Computed values

compound, system, method, remark, result
H/Si(110) (H-capped everywhere but the reacting site), "band of the bend of SiH bonded to three Si (8 modes per cell) beside the reacting site before the step SnCl4(g) → SnCl3* + Cl* (at two bonded surface atoms (bare Si and bare Si)), cell area 1.3 nm²", r2SCAN+rVV10, -, harmonic freq. (intensity-weighted avg.) 626 cm-1; harmonic wavenumber ν̃ of the deuterated analogue (D instead of H) 467 cm-1
bare (0001)-oriented Ru, "loss peak (mostly the symmetric stretch of H bonded to Ru and Si) in the infrared difference spectrum (after less before, reacting groups only, field normal to the surface, 20 cm-1 line width) of the step SiH3* → SiH2* + H* (earlier: SiH4 dissociates at its bond to H), cell area 1.0 nm²", r2SCAN+rVV10, "such values missed their lab check in r2SCAN+rVV10; other bonds also changed, which the equation doesn't show; the product may have lower forms", harmonic vibrational frequency 1789 cm-1